Compound  Case  Method  Result
α-cristobalite SiO2(101) with 4.9 single silanols per nm²  reaction O-H* + Ti(C5Me5)(OMe)3 → O-Ti(C5Me5)(OMe)2* + MeOH (first ligand exchange), 1.63 nm² cell  r2SCAN+rVV10  final length of the Ti-O bond formed in the reaction 1.86 Å
bare monoclinic HfO2(-111)  reaction TiCl4 → TiCl3* + Cl* (dissociative adsorption), 1.31 nm² cell  r2SCAN+rVV10  final length of the Ti-O bond formed in the reaction 2.07 Å; final length of the Cl-Hf bond formed in the reaction 2.89 Å